Simulation summary

Compound & Symmetry & Method & Result \\
\hline
BaLaPd$_{4}$GeSi$_{3}$ & P2$_{1}$/m & r2SCAN, harmonic & lowest Γ-point optical phonon frequency (r2SCAN, negative if imaginary) 17 cm^-1; ω$_{max}$(Γ) (r2SCAN, no LO-TO splitting) 362 cm^-1; minimum r2SCAN phonon frequency at cell-doubling zone-boundary points (negative if imaginary) -27 cm^-1; wavenumber of the largest imaginary mode at the r²SCAN level (written as negative, 0 if absent) -27 cm^-1; highest frequency in the r²SCAN phonon dispersion 364 cm^-1 \\
Ti$_{2}$Ge$_{2}$N & P6$_{3}$/mmc & r2SCAN, harmonic & lowest Γ-point optical phonon frequency (r2SCAN, negative if imaginary) 61 cm^-1; ω$_{max}$(Γ) (r2SCAN, no LO-TO splitting) 562 cm^-1; minimum r2SCAN phonon frequency at cell-doubling zone-boundary points (negative if imaginary) 37 cm^-1; wavenumber of the largest imaginary mode at the r²SCAN level (written as negative, 0 if absent) 0 cm^-1; highest frequency in the r²SCAN phonon dispersion 562 cm^-1; average phonon frequency ⟨ω⟩ calculated with r2SCAN 267 cm^-1 \\
Sr$_{3}$PbSe$_{4}$ & Pm$\bar{3}$m & r2SCAN+rVV10, harmonic & lowest Γ-point optical phonon frequency (r2SCAN, negative if imaginary) 25 cm^-1; ω$_{max}$(Γ) (r2SCAN, no LO-TO splitting) 157 cm^-1; minimum r2SCAN phonon frequency at cell-doubling zone-boundary points (negative if imaginary) 26 cm^-1; wavenumber of the largest imaginary mode at the r²SCAN level (written as negative, 0 if absent) 0 cm^-1; highest frequency in the r²SCAN phonon dispersion 192 cm^-1; average phonon frequency ⟨ω⟩ calculated with r2SCAN 110 cm^-1 \\